Within HISS, interstitial carbon near the 4H-SiC(1-100)/SiO2 interface (1.0 Å into the amorphous SiO2 from interface 2, bonded to 1 C + 3 Si at charge +2, bonded to 1 C + 2 Si at charge -2, Fermi level at the VBM of 4H-SiC, against graphite) (remark: one site in one model; its depth differs with its charge; not checked against measurements) is found to have an E_f (q = +2) of 0.26 eV. S(O) in monoclinic gallium(III) oxide (O site with 3 Ga ligands, mean bond length 1.91 Å, net spin moment 0 μB when the charge is +2 and 1 μB when it is +1) was studied in r2SCAN (remark: one charge is never the lowest (negative U); this method missed its lab check), where its (2+/1+) double donor level above the valence band equals 0.90 eV and its (2+/1+) double donor level below the conduction band equals 2.12 eV. A Zn atom (bonded to 4 O; 3.89 Å from the defect) at an O vacancy (charge 0; the missing O was bonded to 1 In, 1 Ga and 2 Zn; nearest metals Zn at 1.6 Å, Zn at 1.6 Å, In at 2.0 Å, Ga at 2.3 Å and Zn at 3.3 Å) in amorphous In-Ga-Zn oxide (In:Ga:Zn = 2:1:3) was studied in r2SCAN (remark: such values missed their lab check; a learned potential made the glass), where its C_Q(⁶⁷Zn) equals 16.0 MHz and its asymmetry parameter η of the electric field gradient tensor equals 0.34. Within HSE06, Cl on C's site next to vanadium (V, which isn't a vacancy) on Si's site in 4H-SiC [P63mc] (4H polytype, charge +3, spin 1/2, on the quasi-cubic site of C and the quasi-cubic site of Si, about Cs symmetry, nucleus: Si with 4 C at 1.87 to 1.90 Å, 3.21 Å from the atom with the most spin, mean of 2 alike) (remark: the isotropic part lacks core polarization) is found to have a smallest-magnitude principal value of the ²⁹Si hyperfine tensor of -7.66 MHz, a ²⁹Si principal hyperfine coupling constant (intermediate in magnitude) of -8.12 MHz and a largest-magnitude principal value of the ²⁹Si hyperfine tensor of -9.81 MHz. Within DD-PBE0 on r2SCAN geometries, an added Ir atom in a-Ta2O5 (charge state q = -1, electron chemical potential at midgap, average over the cells' most stable sites) (remark: not checked against measurements; a learned potential made the glass) is found to have an E_sol (ref. free Ir atom) of -2.32 eV. Within PBEsol on HSE06 geometries, B on Al's site next to Sc on Al's site in wurtzite AlN [P63mc] (charge -1, spin 1/2, about C1 symmetry, nucleus: N with 4 Al at 1.89 to 1.94 Å and 1 Sc at 2.86 Å, 2.86 Å from the atom with the most spin) is found to have an isotropic ¹⁴N hfcc of 24.8 MHz, an axial part b of the ¹⁴N hyperfine interaction (A∥ = a_iso + 2b) of 0.78 MHz, an e²Qq/h (¹⁴N) of 0.61 MHz and a Voronoi atomic spin population ρ of 0.035 electrons. Within rev-vdW-DF2, an ordered monolayer of the phosphonic acid C4H11O3P (R-PO(OH)2 → RPO3H* + ½ H2, R = butyl) on clean Pt(111) (areal density 3.75 nm⁻², 1-molecule supercell) (remark: this kind of calculation missed its lab check) is found to have a monolayer thickness (top atom of the uncoated surface to top atom of the molecules, excluding H) of 6.2 Å. Within r2SCAN+rVV10, the reaction CH3* → CH2* + H* (decomposition of an adsorbed fragment; the group's H moves to a surface Si atom that is two bonds from its site) at the two atoms of one dimer (Si-CH3 and Si-H) on otherwise clean Si0.5Ge0.5(001)-(2×1) strained to the Si lattice constant (−2.0%) (2.36 nm² supercell) (remark: one random arrangement of the alloy; the reference surface relaxed to a lower form) is found to have a length of the newly formed H-Si bond in the product of 1.50 Å.